{"compound": "C24H14O4", "space_group": "P-1", "method": "r2SCAN+rVV10", "elastic constant C44 [GPa]": 5.2, "elastic constant C55 [GPa]": 6.3, "elastic constant C66 [GPa]": 9.1, "elastic constant C14 [GPa]": -0.8, "elastic constant C15 [GPa]": 1.4, "elastic constant C16 [GPa]": -0.2}